## monoclinic AgAl6 intermetallic (C2/m)
PBEsol results
incompressibility: 88 GPa

## orthorhombic Be2PN3 (Cmc21)
PET-OMAD-S (machine-learned potential) results
incompressibility: 220 GPa